We ran DFT-r2SCAN on Cu<sub>64</sub>Cl in #225 (spin-paired calculation) and found that its volume per atom is 11.7 Å³/atom.